Simulation summary

At the HSE06 hybrid DFT level, K$_{2}$UTiSe$_{4}$ (P2/m) shows a calculated min. direct gap of 1.19 eV. According to r²SCAN+rVV10 shifted to the HSE06 gap, C$_{4}$H$_{7}$N$_{3}$O$_{2}$ (P2$_{1}$/c) has a refractive index extrapolated to infinite wavelength of 1.74, an ε$_{∞}$ of 3.04, a real refractive index (589 nm) of 1.78, a birefringence in the long-wavelength limit of 0.381, an optical birefringence at 589 nm of 0.429 and a V$_{d}$ of 25. According to r²SCAN+U, CrSnO$_{4}$ (I$\bar{4}$m2) has a saturation magnetization of 0.32 T and a spin polarization at the Fermi level of 100 %. At the r²SCAN+rVV10 level, RbSrBr2Cl (Cmcm) shows a ΔE(VB1–VB2) of 0.04 eV. At the r2SCAN meta-GGA level, BaCaSn (P4/nmm) shows an ab-plane effective electron mass of 0.16 mₑ and an electron effective mass along c of 1.3 mₑ. According to r2SCAN meta-GGA, La$_{2}$Pd$_{3}$InSn$_{4}$ (P$\bar{4}$m2) has an unscreened Drude ħω_p of 4.09 eV, a minimum unscreened plasma energy over polarizations of 2.71 eV, a lowest plasmon energy of 12.64 eV, an opaque-surface solar absorptance α$_{sol}$ of 45 %, a visible light transmittance of a 10 nm film of 26 % and a width of the energy range where the principal components of Re ε differ in sign of 0.00 eV. According to r2SCAN meta-GGA, Ti$_{2}$TaPt (P4$_{2}$/mmc) has a calculated band gap in the presence of spin-orbit coupling of 0.00 eV. At the r2SCAN meta-GGA level, IrPt$_{4}$ (R$\bar{3}$m) shows an average QTAIM charge of Ir of 0.11 e and an average QTAIM charge of Pt of -0.03 e. At the r2SCAN meta-GGA level, Pt$_{2}$NiAl (Fm$\bar{3}$m) shows an abs. cross section per particle volume (small sphere in water, 400–700 nm) of 15 μm²/μm³ and an abs. cross section per particle volume (small sphere in water, 700–1350 nm) of 7.2 μm²/μm³. According to r2SCAN meta-GGA, Ca2Ag5Zn2Al (P4/mbm) has a calcium 3d density of states at the Fermi energy per eV per calcium atom of 0.50, a silver 4d density of states at the Fermi energy per eV per silver atom of 0.040, a zinc 3d density of states at the Fermi energy per eV per zinc atom of 0.008 and an aluminum 3p density of states at the Fermi energy per eV per aluminum atom of 0.42. According to r2SCAN meta-GGA, Nb2Co2Zn (P4/mbm) has a λ$_{dip}$ (reflectance) of 740 nm and a reflectance R(λ$_{dip}$) of 55 %. At the r2SCAN meta-GGA level, Sc$_{2}$Ir$_{12}$B$_{7}$ (P$\bar{6}$) shows a shear modulus μ of 68.6 GPa, a modulus of elasticity of 191 GPa, a Poisson's ratio of 0.39, a calculated density of 15.8 g/cc, a bulk modulus of 285 GPa and an A^U of 3.9.